Simulation summary

1. wurtzite InN (P63mc), (11-20) surface, 7.1 Å film: DFT (PBEsol) computed band gap 0.54 eV [experimental value: bulk InN (P63mc): band gap = 0.7 eV (approximate)]
2. Co2Ni2AlIn3 (I4mm): revPBE density of states within about 0.4 eV of the Fermi energy 0.561 states/eV per atom, spin polarization near the Fermi level -7.48 %, maximum local spin moment 0.697 μB
3. PdTa2S4Te2 (Cm): LAK density of states within about 0.4 eV of the Fermi energy 0.220 states/eV per atom
4. rhombohedral ScAl3O6 (R3, rhombohedral), V_Al^{0} defect (site 3 of 3), 40-atom simulation cell: r2SCAN+rVV10 computed largest eigenvalue gap in the neighborhood of the Fermi level 5.131 eV, computed energy gap between occupied and unoccupied states 0.118 eV
5. TaNbP2 (Imm2), (100) surface, 9.9 Å film: hybrid DFT (HSE06) computed band gap 0.00 eV
6. triclinic Sn3Se4S2 (P-1, triclinic): r2SCAN+D3(BJ) V/N 25.2 A^3/atom
7. zinc-blende HgSe (F-43m), (110) surface, 13.0 Å film: DFT (r2SCAN) E_vac − E_CBM 4.98 eV
8. TaIrS4 (Pmn21), sheet, 2 layers: PBE0@PBE (remark: doubtful: the step to a band edge, which was taken from another method's bands, may not hold here) computed smallest direct gap 1.845 eV